Calculated properties

[HSE] Ir2Ni (space group P-3m1) (remark: without LO-TO splitting): maximum zone-center phonon frequency (no LO-TO splitting) = 262 cm^-1